We ran LDA on Suzuki-type VLi6Cl8 and found that its maximum local spin moment is 2.533 μ_B. We ran PET-MAD-S 1.6 (machine-learned potential) on the trigonal MoSiC2(11-20) surface (#156) (d_slab = 4.7 Å) and found that its surface energy per unit area is 1.97 J/m². We ran revPBE on Ge_{As} in trigonal Ga3AsSb2 (#156) (1 in every 4 substituted) and found that its density of electronic states g(E) within roughly 0.4 eV on either side of the Fermi level is 0.150 states/eV per atom. We ran LDA on the (001) surface of PdSe2 (Pa-3) (9.2 Å film) and found that its average nearest-neighbor distance ⟨d_NN⟩ is 2.439 angstrom, its slab thickness between the outermost nuclei is 7.651 angstrom and its closest atom–atom distance is 2.380 angstrom. We ran PBEsol on Ge substituting for P (site 1 of 2) in In3P2As (P3m1) (12.5% Ge) and found that its a-axis lattice constant is 4.208 angstrom, its length of lattice vector c is 10.38 angstrom, its average bond length at the dopant site (4 nearest neighbors) is 2.594 angstrom and its ΔV/V (per-atom volumes) is 0.925 %. When Zn_{Si} in tetragonal WGeSi (#123) (doped with 12.5% zinc) is calculated with PBE, the density of electronic states g(E) within roughly 0.4 eV on either side of the Fermi level is 0.273 states/eV per atom. We ran r2SCAN on a (11-20) film of PdAu (about 8 Å thick ({110} on the underlying cubic axes)) and found that its density of electronic states g(E) within roughly 0.2 eV on either side of the Fermi level is 0.928 states/eV per atom. We ran PBE on Bi_{Ge} in beta-germanium nitride (#176) (1 in every 12 substituted) (remark: doubtful) and found that its computed widest gap in the density of states around E_F is 0.569 eV. When the (111) surface of AuCu3-type YIn3 (Pm-3m) (7.9 Å film) is calculated with r²SCAN+rVV10 (remark: doubtful), the density of electronic states g(E) within roughly 0.2 eV on either side of the Fermi level is 0.564 states/eV per atom. When the zincblende Si0.5Ge0.5(110) surface (H-capped slab of thickness 21.5 Å) is calculated with LAK, the CBM depth below vacuum is 3.35 eV. When a 2D form of 2H beta-gallium selenide (2-layer slab) is calculated with optB86b-vdW, the CBM depth below vacuum is 4.08 eV. Experimentally, GaSe (phase not stated) has an electron affinity of 3.35 eV. We ran HSE06@PBE on the (100) surface of orthorhombic ZrGeO4 (zirconium germanate) (#65) (d_slab = 13.1 Å) and found that its computed lowest direct bandgap is 2.861 eV.